Simulation summary

crystal, case, functional, remark, position of the +2/0 charge transition level relative to the valence-band maximum of 4H-SiC [eV]
near-interface O vacancy in the nitrided SiO2/4H-SiC system on the polar (0001) and (000-1) faces, "2.3 Å inside amorphous SiO2 from interface 2 between nitrided SiO2 and the (000-1) C face of 4H-SiC, 2-fold Si-coordinated site", DFT (r2SCAN), one site in one model; not converged with the cell's size; the same calculation in HSE06 missed its lab check, 0.59